r2SCAN+U+rVV10 run on Fr2CoCl5 (I4mm) finished: ΔEf = -1.51 eV/atom
r2SCAN with HSE06 band edges run on chalcopyrite In0.5Ga0.5P (I-42d), point defect Mn_Ga, defect formation energy minimized over growth conditions (remark: further charges may be stable) finished: formation energy in the 0 charge state with the Fermi level at the valence band maximum = 0.94 eV
r2SCAN meta-GGA run on TaPt3 (P63/mmc) finished: Pt-site Vzz = 8.81 ×10²¹ V/m², electric field gradient asymmetry η at the platinum nucleus = 0.35
r2SCAN meta-GGA run on CdAuCe (P-62m) finished: spectral extent of optical hyperbolicity = 0.00 eV
r2SCAN meta-GGA run on Pt3IrZr2Si4 (P-4m2) finished: magnitude of the Ir quadrupole coupling constant = 297 MHz, frequency of the uppermost Ir NQR line = 149 MHz
r2SCAN+rVV10 run on SrH4P2O4 (C2/c), temp. 300 K finished: κL,a = 0.98 W/m·K, b-direction phonon thermal conductivity kph = 4.3 W/m·K
r2SCAN+rVV10 run on YAuGeTe3 (Cmcm) finished: Ge-site Vzz = 0.16 ×10²¹ V/m², electric field gradient asymmetry η at the germanium nucleus = 0.07, magnitude of the Ge quadrupole coupling constant = 0.777 MHz, frequency of the uppermost Ge NQR line = 0.129 MHz
r2SCAN meta-GGA run on Ni2GeSe3 (Imm2) finished: avg. spin mag. moment per Ni (own + induced) = 0.49 Bohr magnetons
r2SCAN with HSE06 band edges run on tetragonal zircon VBiO4 (I4_1/amd), vanadium on the bismuth site, defect formation energy minimized over growth conditions finished: formation energy with the Fermi level at midgap = 1.63 eV
r2SCAN meta-GGA run on Rb3AgZn2F9 (P-3m1) finished: Curie point = 108 K
r2SCAN meta-GGA run on Mn2SrPN2 (P2_1) finished: net magnetic moment μ = 0.27 Bohr magnetons per atom
r2SCAN meta-GGA run on ZnAl2Se2S2 (C2) finished: rms displacement u_rms of Zn along [100] at T = 298 K = 0.106 Å, square root of the b-axis mean-square displacement of Zn at 298 K = 0.113 Å, root mean square atomic displacement (Zn, ∥ c, 298 K) = 0.108 Å, rms displacement u_rms of Al along [100] at T = 298 K = 0.094 Å, square root of the b-axis mean-square displacement of Al at 298 K = 0.093 Å, root mean square atomic displacement (Al, ∥ c, 298 K) = 0.096 Å
r2SCAN shifted to the HSE06 gap run on LiO2 (Pbca) finished: direct absorption coefficient at 589 nm = 4.6 per μm
r2SCAN with spin–orbit coupling run on La4As2O4S5 (P1) finished: thermoelectric power of the undoped crystal along its lowest-resistivity direction at 900 K = -26 μV K⁻¹, undoped Seebeck coefficient along the second-best conducting direction at 900 K = -680 μV K⁻¹, intrinsic S at T = 900 K along the principal axis with the smallest σ = -258 μV K⁻¹
r2SCAN+rVV10 run on Sn (100)/KCl (001) stack finished: film–substrate separation = 3.50 Å
r2SCAN+rVV10 run on C14H20AuNS (P-1), 197Au Mössbauer spectrum finished: electric quadrupole splitting at the gold nucleus = -8.14 mm/s, Au-site Vzz = -76.4 ×10²¹ V/m², electric field gradient asymmetry η at the gold nucleus = 0.15
HSE06 with spin–orbit coupling run on NbAu3Te4 (P-43m), negative charge carriers (e⁻) finished: thermopower at 900 K for a doping level of 1e+18 cm⁻³ = -808 μV K⁻¹, thermopower at 900 K for a doping level of 1e+19 cm⁻³ = -621 μV K⁻¹, thermopower at 900 K for a doping level of 1e+20 cm⁻³ = -423 μV K⁻¹, thermopower at 900 K for a doping level of 1e+21 cm⁻³ = -223 μV K⁻¹
r2SCAN with HSE06 band edges run on trirutile Ta2MgO6, point defect W_Ta finished: (0/+) charge transition level above the VBM = 3.41 eV, donor ionization energy (0/+) = 1.00 eV, acceptor ionization energy (-/0) = 3.85 eV, (-/0) charge transition level below the CBM = 0.55 eV, (2-/-) charge transition level above the VBM = 3.98 eV, (2-/-) charge transition level below the CBM = 0.42 eV
r2SCAN meta-GGA run on PtPdCo (C2/m) finished: Pt-site Vzz = -4.84 ×10²¹ V/m², electric field gradient asymmetry η at the platinum nucleus = 0.36
r2SCAN+rVV10 run on Bi2TmCs3Se6 (C2/m) (remark: 4f levels left out) finished: calculated SOC-corrected band gap = 1.50 eV, calculated direct gap Eg,dir with spin-orbit coupling included = 1.55 eV
r2SCAN meta-GGA run on Sc2Mg3Cu2 (Cmmm), neutral Sc vacancy, Sc-rich finished: defect formation energy without geometry optimisation = 2.55 eV
HSE06 with spin–orbit coupling run on Sr3Ge2N2 (P2_1/m), negative charge carriers (e⁻) finished: thermopower at 300 K for a doping level of 1e+20 cm⁻³ = -3 μV K⁻¹
r2SCAN+U shifted to the HSE06 gap run on CoEuF6 (P-1) finished: long-wavelength refractive index = 1.51, ε∞ = 2.29, refractive index at 589 nm = 1.53, long-wavelength birefringence = 0.034, Δn at 589 nm = 0.037, Abbe coefficient = 45
r2SCAN meta-GGA run on MoIrO6 (P2_1/c) finished: Ir-site Vzz = -0.63 ×10²¹ V/m², electric field gradient asymmetry η at the iridium nucleus = 0.49, magnitude of the Ir quadrupole coupling constant = 12.4 MHz, frequency of the uppermost Ir NQR line = 6.43 MHz